Computed values

crystal & symmetry & case & method & remark & result \\
\hline
monoclinic rubidium scandium chromium oxide RbScCr$_{2}$O$_{8}$ & #12 & neutral lithium at an interstitial site (Li$_{i}$), simulation box of 36 atoms & SCAN+rVV10 & - & net spin moment of the cell 1 μB; largest spin moment on one atom 0.913 μB \\
OsAl intermetallic & - & thin (110)-oriented layer, approximately 11 Å thick, with Fe on the outermost Os sites & PBEsol+SOC & - & density of states within about 0.2 eV of the Fermi level 0.849 states/eV per atom; largest spin moment on one atom 2.294 μB; largest orbital moment on one atom, in size 0.109 μB \\
tetragonal MnRh$_{4}$AuGa$_{2}$ intermetallic & #123 & aluminum on the gallium site (AlGa) (next to 4 Au and 8 Rh), sublattice concentration 1/8 & r²SCAN & doubtful: it includes the strain energy of another functional's geometry & substitution energy -0.67 eV \\
monoclinic ordered CuCd$_{0.5}$Hg$_{1.5}$GaSe$_{4}$ & #5 & - & PET-OMat-S (machine-learned potential) & - & shear modulus (Hill average) 19.71 GPa; Young's modulus (Hill average) 52.28 GPa; highest zone-centre vibration of the computed cell 217.4 cm⁻¹; energy of mixing from CuHg2GaSe4 and CuCd2GaSe4 in the I-42m structure 0.583 meV/atom; Poisson's ratio (Hill average) 0.326; longitudinal speed of sound in a polycrystal 3.467 km/s \\
MgSn2O3 & Pmmn & - & rVV10 & - & mean electron mass 0.40 electron masses \\
Pd14InSb & P4/mmm & neutral Pd vacancy (site 4 of 5), 32-atom cell, from the pure elements & r2SCAN+rVV10 & doubtful: it includes the strain energy of another functional's geometry & defect formation energy 1.76 eV \\
(100) orthorhombic aluminum bismuth oxide AlBiO$_{4}$ surface & #65 & 9.7 Å slab & vdW-DF3-opt2 & doubtful: it includes the strain energy of another functional's geometry & surface energy 1.59 J/m² \\
SrAu4ZnIn & I-4m2 & neutral Au-on-In antisite, 28-atom cell, from the pure elements & r²SCAN & - & defect formation energy 0.23 eV \\
trigonal ordered Cd$_{0.875}$Hg$_{0.125}$S$_{0.75}$Se$_{0.25}$ & #156 & bromine on the selenium site (BrSe) (next to 4 Cd), sublattice concentration 1/6 & HSE & doubtful & calculated widest gap near the Fermi level 0.529 eV \\
ScAl2 & P63/mmc & (10-10) surface, 4.6 Å film & HSE & - & density of states within about 0.2 eV of the Fermi level 0.417 states/eV per atom \\
monoclinic hafnium tantalum carbide Hf$_{3}$Ta$_{2}$C$_{5}$ & #12 & neutral vacancy on the carbon sublattice (VC) (site 2 of 3), pure-element reservoirs, 30-atom supercell & LDA & doubtful: it includes the strain energy of another functional's geometry & defect formation energy 0.91 eV \\
orthorhombic niobium molybdenum silicide NbMoSi & #62 & neutral vacancy on the molybdenum sublattice (VMo), simulation box of 24 atoms & HSE & - & density of states within about 0.4 eV of the Fermi level 0.437 states/eV per atom \\
trigonal scandium palladium silicide Sc$_{6}$PdSi$_{2}$ & #157 & neutral palladium-on-scandium antisite (PdSc) (4-fold site), pure-element reservoirs, 27-atom supercell & N12 & doubtful: it includes the strain energy of another functional's geometry & defect formation energy -0.82 eV \\
monoclinic Bi$_{3}$SbTe$_{6}$ & #11 & - & BEEF-vdW & doubtful: it includes the strain energy of another functional's geometry & energy of formation -0.14 eV per atom \\
monoclinic ordered W$_{0.5}$Mo$_{0.5}$Si$_{0.5}$Ge$_{1.5}$ & #8 & - & r2SCAN+SOC & - & calculated band gap 0.00 eV \\
tetragonal SrRh$_{2}$Zn$_{2}$ intermetallic & #139 & (100) face, 8.5 Å slab & GGA-PBEsol & - & surface energy 1.25 J/m² \\